Simulation summary

1L Bi2Se3 on a Mo (100) electrode; r2SCAN+rVV10 with HSE06 band edges (remark: the sheet didn't stay whole; this method failed a lab check: a barrier's change between two contacts, against spectra); electron barrier: -0.576 eV